Calculated properties

r2SCAN run on Ca8MnFe2N8 (space group C2/m) finished: calculated E_gap = 0.00 eV
r2SCAN run on Cd3TeS2 (space group Cc, monoclinic) finished: calculated E_gap = 1.20 eV